Ge0.23Sb0.38S0.39 glass | r²SCAN+rVV10 (remark: a learned potential made the glass) | specific heat capacity in the harmonic approximation at 100 K: 0.215 J/g·K | specific heat capacity in the harmonic approximation at 150 K: 0.262 J/g·K | specific heat capacity in the harmonic approximation at 200 K: 0.287 J/g·K | specific heat capacity in the harmonic approximation at 250 K: 0.301 J/g·K | specific heat capacity in the harmonic approximation at 300 K: 0.309 J/g·K | specific heat capacity in the harmonic approximation at 400 K: 0.318 J/g·K
Si0.93O0.07 glass (density 2.376 g/cm³) | r²SCAN+rVV10 (remark: a learned potential made the glass) | specific heat capacity in the harmonic approximation at 100 K: 0.298 J/g·K | specific heat capacity in the harmonic approximation at 150 K: 0.461 J/g·K | specific heat capacity in the harmonic approximation at 200 K: 0.582 J/g·K | specific heat capacity in the harmonic approximation at 250 K: 0.666 J/g·K | specific heat capacity in the harmonic approximation at 300 K: 0.724 J/g·K | specific heat capacity in the harmonic approximation at 400 K: 0.795 J/g·K
Si0.87K0.13O1.8 glass | r²SCAN+rVV10 (remark: a learned potential made the glass) | specific heat capacity in the harmonic approximation at 100 K: 0.289 J/g·K | specific heat capacity in the harmonic approximation at 150 K: 0.431 J/g·K | specific heat capacity in the harmonic approximation at 200 K: 0.550 J/g·K | specific heat capacity in the harmonic approximation at 250 K: 0.649 J/g·K | specific heat capacity in the harmonic approximation at 300 K: 0.732 J/g·K | specific heat capacity in the harmonic approximation at 400 K: 0.860 J/g·K
Sn0.71Hf0.29O2 glass | r²SCAN+rVV10 (remark: a learned potential made the glass) | specific heat capacity in the harmonic approximation at 500 K: 0.397 J/g·K | specific heat capacity in the harmonic approximation at 600 K: 0.410 J/g·K
Zr0.45Ti0.2Mo0.06Si0.29 glass | r²SCAN (remark: a learned potential made the glass) | specific heat capacity in the harmonic approximation at 100 K: 0.213 J/g·K | specific heat capacity in the harmonic approximation at 150 K: 0.283 J/g·K | specific heat capacity in the harmonic approximation at 200 K: 0.320 J/g·K | specific heat capacity in the harmonic approximation at 250 K: 0.341 J/g·K | specific heat capacity in the harmonic approximation at 300 K: 0.354 J/g·K | specific heat capacity in the harmonic approximation at 400 K: 0.367 J/g·K
amorphous As44Ge16P7Se33 | r²SCAN+rVV10 (remark: a learned potential made the glass) | specific heat capacity in the harmonic approximation at 500 K: 0.334 J/g·K | specific heat capacity in the harmonic approximation at 600 K: 0.337 J/g·K
Sn0.71Zn0.22Ga0.07O1.75 glass | r²SCAN+rVV10 (remark: a learned potential made the glass) | specific heat capacity in the harmonic approximation at 500 K: 0.465 J/g·K | specific heat capacity in the harmonic approximation at 600 K: 0.480 J/g·K
amorphous Hf71Zr11Lu10Al8 oxide | r²SCAN+rVV10 (remark: a learned potential made the glass) | specific heat capacity in the harmonic approximation at 100 K: 0.124 J/g·K | specific heat capacity in the harmonic approximation at 150 K: 0.184 J/g·K | specific heat capacity in the harmonic approximation at 200 K: 0.232 J/g·K | specific heat capacity in the harmonic approximation at 250 K: 0.267 J/g·K | specific heat capacity in the harmonic approximation at 300 K: 0.294 J/g·K | specific heat capacity in the harmonic approximation at 400 K: 0.327 J/g·K